DFT results

Bi1 La2 O4 Te2 Y1 (Amm2)
functional: r²SCAN
volume per atom: 21.1 A^3/atom

Br6 Sn1 Ti1 (C2/m)
functional: vdW-DF
volume per atom: 34.6 A^3/atom

Co2 Fe1 Hf2 (Immm)
functional: PBEsol
volume per atom: 14.5 A^3/atom

Pd1 Ta1 V1 (P4mm), at 4.5 GPa
functional: PET-OMat-S (machine-learned potential)
volume per atom: 15.3 A^3/atom